Computed values

compound & space group & case & functional & result \\
\hline
CdIn$_4$As$_4$Se & R3m, No. 160 & - & HSE06+D3 & magnetization M 0.00 Bohr magnetons per atom \\
CaAl$_2$(PO$_4$)$_2$F$_2$ & C2, No. 5 & - & r2SCAN+U & calculated band gap 6.54 eV \\
Fe5SiO8 & P21/c & - & Meep, on r2SCAN+U with the gap of HSE06 & wire grid polarizer contrast ratio at 248 nm 11.1 dB; 248 nm transmittance as a wire-grid polarizer 63 % \\
Mg$_5$Cd$_6$ & Cmmm, No. 65 & - & r2SCAN & cell volume per atom 21.6 A^3/atom \\
Ta$_2$ReB$_2$ & P4/mbm, No. 127 & - & r2SCAN & magnetization M 0.00 Bohr magnetons per atom \\
ZrGeTe$_4$ & Cmc2$_1$, No. 36 & - & r2SCAN+rVV10 & largest eigenvalue of κ$_{lat}$ (r2SCAN, phonon BTE, T = 300 K) 7.42 W/m·K \\
Hf6ON2 & P-31m & - & phonons alone in r2SCAN, at 300 K & electron MFP at 300 K from r²SCAN 4.7 nm \\
Ca$_2$IrO$_5$ & Pnma, No. 62 & - & r2SCAN & largest atom-resolved magnetic moment 1.02 μ_B; saturation magnetisation μ_0M_s 0.00 T; energy of the lowest non-ferromagnetic order relative to the ferromagnetic state -68 meV per magnetic atom \\
PbCd$_6$O$_8$ & Fm-3m, No. 225 & - & r2SCAN & bulk modulus B$_0$ 125 GPa \\
Cs$_2$S$_3$ & Cmc2$_1$, No. 36 & - & DD-r2SCANH with spin-orbit coupling & calculated band gap 3.43 eV \\
CuSbS$_3$ & R-3, No. 148 & - & DD-RSH-CAM with spin-orbit coupling & calculated band gap 1.10 eV \\
PaSc$_3$Os$_4$ & Im-3m, No. 229 & - & r2SCAN & cell volume per atom 17.4 A^3/atom \\
MgZrO3 & R-3 & temperature: 900, bands: hse06, carriers: holes, doping: 19 & perturbation theory (r2SCAN) & high-frequency dielectric constant ε$_∞$ used in the AMSET calculation 3.9 \\
CuHgMn$_2$O$_6$ & P1, No. 1 & - & r2SCAN+U & E$_f$ -1.30 eV atom⁻¹ \\
Sc$_2$Ga$_3$ & Fdd2, No. 43 & - & r2SCAN & mass density 5.43 g/cm³; decomposition energy ΔE$_d$ (compound minus competing phases) 19 meV/atom; cohesive energy (E$_{coh}$) 3.96 eV atom⁻¹; N(E$_F$) 0.65 per eV per atom \\
BaMg$_2$P$_2$ & P-3m1, No. 164 & - & r2SCAN+rVV10 & E$_f$ -1.13 eV atom⁻¹ \\